With rev-vdW-DF2, we obtain for an ordered monolayer of the thiol C12H10S (R-SH → RS* + ½ H2, R = biphenyl-4-yl) on (111) face of bare aluminum (4.84 molecules per nm², 2 per cell) (remark: not checked against measurements; a thicker slab binds a little more weakly) a reaction energy per molecule relative to the uncoated surface and gas-phase molecules (negative = favorable) of -1.65 eV and a reaction energy per unit area relative to the uncoated surface and gas-phase molecules (negative = favorable) of -8.0 eV/nm².
Calculations on an ordered monolayer of the aminosilane C10H12F5NSi (O-H* + R-SiMe2(NMe2) → O-SiMe2R* + HNMe2, R = pentafluorophenyl) on OH-saturated 4H-SiC(0001), each outermost Si carrying one OH (2.04 molecules per nm², 1 per cell) with rev-vdW-DF2 (remark: not checked against measurements; on the hexagonally stacked one of this polytype's two terraces) yield a reaction energy per molecule relative to the uncoated surface and gas-phase molecules (negative = favorable) of -0.22 eV and a reaction energy per unit area relative to the uncoated surface and gas-phase molecules (negative = favorable) of -0.5 eV/nm².
With rev-vdW-DF2, we obtain for an ordered monolayer of the phosphonic acid C6H2F5O3P (R-PO(OH)2 → RPO3H* + ½ H2, R = pentafluorophenyl) on bare TiN(100) (3.74 molecules per nm², 2 per cell) (remark: not checked against measurements) a reaction energy per molecule relative to the uncoated surface and gas-phase molecules (negative = favorable) of -3.43 eV, a reaction energy per unit area relative to the uncoated surface and gas-phase molecules (negative = favorable) of -12.8 eV/nm² and a surface work function prior to functionalisation of 3.19 eV.
Calculations on an ordered monolayer of the carboxylic acid C13H26O2 (R-COOH → RCOO* + ½ H2, R = dodecyl) on clean NiAl(110) surface (4.33 molecules per nm², 1 per cell) with r2SCAN+rVV10 on rev-vdW-DF2 geometries (remark: not checked against measurements) yield a reaction energy per molecule relative to the uncoated surface and gas-phase molecules (negative = favorable) of -2.45 eV and a surface work function prior to functionalisation of 4.90 eV.
With r2SCAN+rVV10 on rev-vdW-DF2 geometries, we obtain for an ordered monolayer of the phosphonic acid C11H23O3P (R-PO(OH)2 → RPO3H* + H*, R = undec-10-enyl, H* on a surface anion) on bare monoclinic HfO2(001) (2.53 molecules per nm², 2 per cell) (remark: not checked against measurements; the surface may rebuild to a lower form; protons moved, so the layer isn't quite the equation's product; includes a rearrangement of the surface) a reaction energy per molecule relative to the uncoated surface and gas-phase molecules (negative = favorable) of -4.99 eV.
Calculations on an ordered monolayer of the sulfonic acid C6H6O3S (R-SO3H → RSO3* + ½ H2, R = phenyl) on (110) face of bare tantalum (5.21 molecules per nm², 2 per cell) with r2SCAN+rVV10 on rev-vdW-DF2 geometries (remark: not checked against measurements; a packing with broken molecules is lower, so the layer may not last) yield a reaction energy per molecule relative to the uncoated surface and gas-phase molecules (negative = favorable) of -2.66 eV.
With BEEF-vdW on rev-vdW-DF2 geometries, we obtain for an ordered monolayer of the thiol C6H6S (R-SH → RS* + ½ H2, R = phenyl) on (0001) face of bare rhenium (5.08 molecules per nm², 2 per cell) (remark: not checked against measurements) a reaction energy per molecule relative to the uncoated surface and gas-phase molecules (negative = favorable) of -1.69 eV and a surface work function prior to functionalisation of 5.24 eV.
Calculations on an ordered monolayer of the phosphonic acid C6H6F9O3P (R-PO(OH)2 → RPO3H* + ½ H2, R = 1H,1H,2H,2H-perfluorohexyl) on bare Rh(111) (3.22 molecules per nm², 2 per cell) with r2SCAN+rVV10 on rev-vdW-DF2 geometries (remark: not checked against measurements) yield a reaction energy per molecule relative to the uncoated surface and gas-phase molecules (negative = favorable) of -2.22 eV and a surface work function prior to functionalisation of 5.25 eV.
Calculations on an ordered monolayer of the carboxylic acid C13H26O2 (R-COOH → RCOO* + H*, R = dodecyl, H* on a surface anion) on bare tetragonal SrTiO3(001), TiO2-ended (3.3 molecules per nm², 1 per cell) with r2SCAN+rVV10 on rev-vdW-DF2 geometries (remark: not checked against measurements) yield a reaction energy per molecule relative to the uncoated surface and gas-phase molecules (negative = favorable) of -3.35 eV.
Calculations on an ordered monolayer of the carboxylic acid C11H5F17O2 (R-COOH → RCOO* + ½ H2, R = 1H,1H,2H,2H-perfluorodecyl) on bare ZrN(100) (3.82 molecules per nm², 2 per cell) with r2SCAN+rVV10 on rev-vdW-DF2 geometries (remark: not checked against measurements) yield a reaction energy per molecule relative to the uncoated surface and gas-phase molecules (negative = favorable) of -3.94 eV and a surface work function prior to functionalisation of 2.29 eV.
With optB88-vdW on rev-vdW-DF2 geometries, we obtain for an ordered monolayer of the amine C8H19N (R-NH2 → RNH2*, R = octyl) on (111) face of bare nickel (5.5 molecules per nm², 2 per cell) (remark: not checked against measurements; not every molecule is bonded to the surface) a reaction energy per molecule relative to the uncoated surface and gas-phase molecules (negative = favorable) of -1.68 eV.
With BEEF-vdW on rev-vdW-DF2 geometries, we obtain for an ordered monolayer of the thiol C12H26S (R-SH → RS* + ½ H2, R = dodecyl) on bare θ-TaN(0001), ending in Ta (4.48 molecules per nm², 1 per cell) (remark: not checked against measurements; the uncoated surface has a lower, rebuilt form) a reaction energy per molecule relative to the uncoated surface and gas-phase molecules (negative = favorable) of -3.22 eV.
With r2SCAN+rVV10 on rev-vdW-DF2 geometries, we obtain for an ordered monolayer of the carboxylic acid C5H10O2 (R-COOH → RCOO* + ½ H2, R = butyl) on bare β-Mo<sub>2</sub>N-type tetragonal W<sub>2</sub>N(001) (3.64 molecules per nm², 2 per cell) (remark: not checked against measurements; the uncoated surface has a lower, rebuilt form) a reaction energy per molecule relative to the uncoated surface and gas-phase molecules (negative = favorable) of -3.42 eV.
Calculations on an ordered monolayer of the sulfonic acid C12H26O3S (R-SO3H → RSO3* + H*, R = dodecyl, H* on a surface anion) on clean hexagonal La<sub>2</sub>O<sub>3</sub>(0001) (2.99 molecules per nm², 2 per cell) with r2SCAN+rVV10 on rev-vdW-DF2 geometries (remark: not checked against measurements; includes a rearrangement of the surface) yield a reaction energy per molecule relative to the uncoated surface and gas-phase molecules (negative = favorable) of -3.78 eV.
Calculations on an ordered monolayer of the amine C8H19N (R-NH2 → RNH2*, R = octyl) on (110) face of bare copper (5.58 molecules per nm², 1 per cell) with rev-vdW-DF2 (remark: not checked against measurements; a thicker slab binds a little more weakly) yield a reaction energy per molecule relative to the uncoated surface and gas-phase molecules (negative = favorable) of -1.30 eV and a reaction energy per unit area relative to the uncoated surface and gas-phase molecules (negative = favorable) of -7.3 eV/nm².
Calculations on an ordered monolayer of the phosphonic acid C11H23O3P (R-PO(OH)2 → RPO3H* + ½ H2, R = undec-10-enyl) on bare Ir(111) (5.24 molecules per nm², 1 per cell) with r2SCAN+rVV10 on rev-vdW-DF2 geometries (remark: not checked against measurements; a thicker slab probably binds a little more strongly) yield a reaction energy per molecule relative to the uncoated surface and gas-phase molecules (negative = favorable) of -2.28 eV.